Simulation summary

compound, symmetry, theory, calculated electronic band gap [eV]
C14H17ClO3S, P21, HSE06, 4.89
Ir2MoSi, P4/mmm, HSE06, 0.00
KNbO2F2, P21/m, HSE06, 4.28
CsK2BP2, C2/c, HSE06, 2.39
Y2InN, R-3m, r²SCAN, 0.00
Ba2CeSnO6, Fm-3m, HSE06, 4.28
ZnIn2Sn, P4/mmm, HSE06, 0.00
Na2Ru2O7, C2/m, HSE06, 2.28